Simulation summary

When an In atom (bonded to 5 O and 1 H; to 6 O without the defect; 2.02 Å from the defect) at an O vacancy holding one H (charge -1; as H on metal; the missing O was bonded to 2 In and 1 Ga; nearest metals Zn at 1.5 Å, In at 1.9 Å, Zn at 2.1 Å, Zn at 2.6 Å and Ga at 3.0 Å) in a-InGaZnO₄ cooled at a rate of 270 × 10¹² K/s is calculated with LAK on r2SCAN geometries (remark: such values missed their lab check, which had only other elements; a learned potential made the glass; metals trap two of the electrons, and in HSE06 such forms are almost never as stable as charge +1; includes a lasting rearrangement of the glass), the quadrupole coupling constant C_Q of ¹¹⁵In is 189 MHz.